Simulation summary

MoBr₆ (space group R3̄, no. 148) was studied in PBEsol+DMFT, where its calculated E_gap equals 0.2 eV.